compound & symmetry & system & theory & remark & result \\
\hline
SnAl2HfO6 & P4/mmm & - & r2SCAN & - & formation energy -2.7 eV per atom \\
Co2N3 & P-3m1 & - & r2SCAN & - & net magnetic moment 0.6 μB per atom \\
BaSrZr2O6 & Amm2 & -1% isotropic strain within the (001) plane & rigid-ion Morse (force field) & doubtful & energy relative to the unstrained cell 3.185 meV/atom; mean in-plane stress, positive in tension -3.562 GPa \\
LaTaO4 & P-4m2 & - & HSE06@PBE & - & calculated smallest direct gap 4.485 eV \\